Calculated properties

ordered Sc<sub>0.25</sub>In<sub>0.25</sub>Al<sub>0.5</sub>N (P-4m2, no. 115); mTASK; hole effective mass (harmonic mean over directions) 0.977 m0
ordered BeS<sub>0.2</sub>Se<sub>0.8</sub> (R3m, no. 160); DFT (r2SCAN); formation energy -0.99 eV/atom